{"compound": "reaction Ti(N(CH3)2)2(Cp)* → Ti(N(CH3)2)(Cp)* + N(CH3)2* on Al-terminated Al3Ti(110)", "method": "RPBE//rev-vdW-DF2", "Ea from the adsorbed reactant [eV]": 0.41}